DFT results

Sr3As4 (010)/SrTiO3 (110) heterojunction / r2SCAN+rVV10 with HSE06 band edges / VBO (Sr3As4 − SrTiO3) 3.00 eV / CBO (Sr3As4 − SrTiO3) 0.80 eV
S in place of Si at the interface of NiSi(101) on Si(111), 1.95×10¹⁴ per cm² / r²SCAN (remark: an idealized interface; this method failed its lab check) / segregation energy from bulk Si -3.07 eV / segregation energy from bulk NiSi -2.50 eV / site energy inside NiSi with respect to that inside Si -0.58 eV / n-type SBH modulation by the interfacial dopant, relative to the undoped contact -0.15 eV
ZrB2 on top of Cd2SeTe (001) / r2SCAN with HSE06 band edges (remark: this method failed a lab check: a barrier's change between two contacts on one III–V crystal; this method failed a lab check: a barrier's change between two nitrides or other such compounds on Si or Ge) / electron Schottky barrier 0.14 eV / hole Schottky barrier 0.95 eV
Ni (111)/Sb2Te (0001) junction / r2SCAN+rVV10 / work of interfacial separation 1.80 J/m² / d_min (film–substrate) 2.55 Å / contact potential across the interface 0.56 eV
interface of InAlP (In fraction 0.75) with InP, pseudomorphic on InP(001) / HSE06+SOC / CBO (InP − In0.75Al0.25P) -0.330 eV / VBO (In0.75Al0.25P − InP) -0.044 eV / theoretical band gap E_g of In0.75Al0.25P 1.759 eV / theoretical band gap E_g of InP 1.384 eV
PbZrO3 (001)/Ge (110) heterojunction / r2SCAN+rVV10 with HSE06 band edges / VBO (PbZrO3 − Ge) -2.53 eV / CBO (PbZrO3 − Ge) 0.33 eV
Zr (0001) coating on rock salt-type KBr (001) / r2SCAN+rVV10 (remark: this method failed a lab check: a work of adhesion's change between two substrates) / work of separation (WoS) 0.53 J/m² / adhesion work (no more than twice the surface energy of the metal) 0.53 J/m² / wetting angle 137 °
TbZn (100)/CaTa4O11 (11-22) junction / r2SCAN+rVV10 / d_min (film–substrate) 2.14 Å / interface dipole potential step ΔV -1.02 eV
fcc Co (100) contact to cubic ZnS (100) / r2SCAN+rVV10 with HSE06 band edges (remark: this method failed a lab check: a barrier's change between two metals on one substrate) / electron Schottky barrier 2.01 eV / hole Schottky barrier 1.40 eV
C2/m NbTe2(20-1) on P-3m1 SnS2(0001) / r2SCAN+rVV10 with HSE06 band edges (remark: this method failed a lab check: a barrier's change between two metals on one substrate) / electron Schottky barrier 0.28 eV / hole Schottky barrier 2.01 eV
O interstitial at the TiSi(101)/Si(001) interface, 0.84×10¹⁴ per cm² / r²SCAN (remark: another sort of site lies lower; an idealized interface; this method failed its lab check) / segregation energy from bulk Si -0.26 eV / segregation energy from bulk TiSi -1.13 eV / n-type SBH modulation by the interfacial dopant, relative to the undoped contact -0.04 eV
LaZn on top of ZnO (000-1) / r²SCAN / specific interface energy γ_i -3.53 J/m²